## Ag3Cu (R-3m), (10-10) surface, 8.1 Å film
r2SCAN results
theoretical bandgap energy: 0.00 eV

## Mg3CdZn2Se6 (Cm), P substituting for Se (site 2 of 6), 1 in 18
DD-RSH-CAM results
remark: doubtful
theoretical maximum bandgap in the neighbourhood of the Fermi energy: 1.792 eV

## tetragonal Ba$_{3}$N$_{2}$OZn(110) slab (P4/mmm, #123), 11.5 Å film
SevenNet-0+D3(BJ) (machine-learned potential) results
γ$_{surf}$: 0.43 J/m²

## trigonal Al$_{5}$InSb$_{6}$ (P3m1, #156), Pb substitutional on In, 1 in 4
B3PW91 results
theoretical HOMO-LUMO gap: 0.000 eV